formula  symmetry  theory  formation enthalpy [eV atom⁻¹]
Au1 Ba1 Sn1 Zn2  I4mm  DFT (r2SCAN)  -0.5
Cu1 Ni1 Pt1 Sc1  Pmmm  DFT (r2SCAN)  -0.7
In1 Rb2 Sc1 Te4  I-42m  r2SCAN+rVV10  -1.1
Mg2Ir3PtSn4  P-4m2  DFT (r2SCAN)  -0.2
C16H14IN3O2  P1  r2SCAN+rVV10  0.0
La8AsSe3S4  R-3m  r2SCAN+rVV10  -2.3
Ba1 Mg13  Fm-3c  DFT (r2SCAN)  0.0
Rb3Nd2TbTe6  C2/m  r2SCAN+rVV10  -1.7
Ca3 Cu1 Ge2 In3  P-62m  DFT (r2SCAN)  -0.6
ordered TlSn0.5Ge0.5Br3  P21/c  r2SCAN+rVV10  -0.8
Mg1 N1 Ti2 Zr1  P4/mmm  DFT (r2SCAN)  -0.8
Al1 Co1 Mn1 Rh1  F-43m  DFT (r2SCAN)  -0.6
C9H6O7Sr  P-1  r2SCAN+rVV10  -0.9
In1 Zn2 Zr3  P4/mmm  DFT (r2SCAN)  -0.3
Bi2 In2 Y5  Cmce  r2SCAN+rVV10  -0.9
Co3 Rh3 W2  Amm2  DFT (r2SCAN)  -0.1
Ca2 Ga1 In6  Cmmm  DFT (r2SCAN)  -0.3
CeGdGa2I2  P3m1  r2SCAN+rVV10  -1.2
Ce1 Cs1 Se3 Sn1  P21/m  r2SCAN+rVV10  -1.5
Ca2 La1 Pt1  Pnma  DFT (r2SCAN)  -0.6
Ni5 Pt6 Sb1  Immm  DFT (r2SCAN)  -0.1
YMgRh  Pnma  DFT (r2SCAN)  -0.7
C10H6Br2Cl2CuF2N2  P21/c  r2SCAN+rVV10  -0.2
Br6 Li1 Sn1 Tl2  P21/c  r2SCAN+rVV10  -1.0